compound, symmetry, functional, remark, energy of mixing from AgAlS2 and AuAlS2 in the I-42d structure [meV/atom]
AgAuAl2S4, "I-4, no. 82", PET-MAD-S 1.6+D3(BJ) (machine-learned potential), doubtful: the cell and its end members may not have kept one structure, -0.655